Calculated properties

crystal & case & theory & remark & γ_surf [J m⁻²] \\
\hline
ferroelectric LiTaO₃(112̄0) slab & 5.2 Å thick & r2SCAN & doubtful: it includes the strain energy of another functional's geometry & 1.2 \\